Computed values

| compound | symmetry | system | theory | bulk modulus B$_0$ [GPa] | lab value |
|---|---|---|---|---|---|
| Zn$_4$Pd$_4$ScYSr$_2$ | C2/m, No. 12 | - | DFT (PBEsol) | 64 | - |
| NbHf$_4$S$_8$Te$_2$ | P3m1, No. 156 | - | r²SCAN+rVV10 | 37 | - |
| Sn$_4$Mn$_3$PdY$_2$ | P$\bar{4}$m2, No. 115 | - | r2SCAN meta-GGA | 62 | - |
| hcp lithium | P6$_3$/mmc, No. 194 | - | MACE-MPA-0 (machine-learned potential) | 15 | Li (Im-3m): bulk modulus 11.43 GPa (295 K, average of several measurements) |
| Pd2AlSi | P21/c | - | DFT (PBEsol) | 157 | - |
| MgAgCaSr | Cm, No. 8 | - | r2SCAN meta-GGA | 25 | - |
| wurtzite SiGe | P63mc | - | MACE-MPA-0 (machine-learned potential) | 77 | - |
| NiOBr | Pmmn, No. 59 | - | rVV10 | 52 | - |
| Cu4RuAl5 | P4/mmm | - | PET-OMat-S (machine-learned potential) | 132 | - |
| TiFr$_2$H$_6$ | P$\bar{3}$m1, No. 164 | - | DFT (PBEsol) | 14 | - |
| Mg$_5$Be$_2$S$_4$Se$_3$ | R3m, No. 160 | - | PET-MAD-S 1.6+D3(BJ) (machine-learned potential) | 59 | - |
| Zn$_2$SrK$_2$Se$_3$S | P$\bar{1}$, No. 2 | - | SevenNet-0 (machine-learned potential) | 23 | - |
| Al$_4$Cu$_2$MoNb | C222, No. 21 | - | MACE-MPA-0 (machine-learned potential) | 147 | - |
| Ni$_4$Pt$_5$Rh | P4/mmm, No. 123 | - | DFT (PBEsol) | 255 | - |
| ordered InTe$_{0.5}$Se$_{0.5}$ | P3m1, No. 156 | - | r²SCAN+D3(BJ) | 25 | - |
| CoRh$_8$ | I4/mmm, No. 139 | - | PET-OMat-S (machine-learned potential) | 224 | - |
| C2H5F6N2As | P21/c | - | rVV10 | 19 | - |
| ZnPt$_6$Sc | P4/mmm, No. 123 | - | r2SCAN meta-GGA | 226 | - |
| LiAgC2 | P-6m2 | - | DFT (PBEsol) | 45 | - |
| K$_2$GeCl$_6$ | I4/m, No. 87 | - | DFT (PBEsol) | 15 | - |
| InCdSb | R3m | - | PET-OMAD-S (machine-learned potential) | 43 | - |
| Ba$_3$SiAlSn$_2$ | Imm2, No. 44 | on the lattice of Ba3GaAlSn2 | r2SCAN meta-GGA | 30 | - |
| ordered Mg$_{0.5}$Cd$_{0.5}$SnTe$_2$ | P2/m, No. 10 | - | DFT (PBEsol) | 49 | - |
| HfPd7 | Fm-3m | at 3 GPa | r2SCAN meta-GGA | 206 | - |